{"compound": "AcBi3Mg3", "space_group": "R-3", "method": "r2SCAN+rVV10", "principal component of the electric field gradient at the bismuth site [×10²¹ V/m²]": 12.9, "(Vxx − Vyy)/Vzz at the Bi site": 0.80, "magnitude of e²qQ/h at the Bi site [MHz]": 132, "highest pure quadrupole resonance frequency of bismuth [MHz]": 20.8}
{"compound": "Ir2Si2Sn", "space_group": "I4/mmm", "method": "r2SCAN meta-GGA", "5d-projected local density of states at the Fermi level per eV per iridium atom": 0.31, "5s-projected local density of states at the Fermi level per eV per tin atom": 0.13, "5p-projected local density of states at the Fermi level per eV per tin atom": 0.33, "3p-projected local density of states at the Fermi level per eV per silicon atom": 0.14}
{"compound": "Cu3O7Sr2Y", "space_group": "Pmmm", "method": "r2SCAN meta-GGA", "plasma frequency [eV]": 2.40, "root mean square (RMS) electron velocity on the Fermi surface [×10⁵ m/s]": 3.85, "ρ·λ [×10⁻¹⁶ Ω m²]": 34.6, "smallest intraband plasma frequency [eV]": 0.67, "maximum plasma frequency [eV]": 3.49, "ρ0λ along the best axis [×10⁻¹⁶ Ω m²]": 17.5}
{"compound": "Li2O2Pb", "space_group": "P-1", "method": "r2SCAN meta-GGA", "Pb 6s PDOS per atom integrated over occupied states": 1.6, "Pb 6s-band center vs. VBM (occupied states) [eV]": -6.16, "Pb 6p PDOS per atom integrated over occupied states": 1.3, "Pb 6p-band center vs. VBM (occupied states) [eV]": -2.42, "O 2p PDOS per atom integrated over occupied states": 5.2, "O 2p-band center vs. VBM (occupied states) [eV]": -1.85}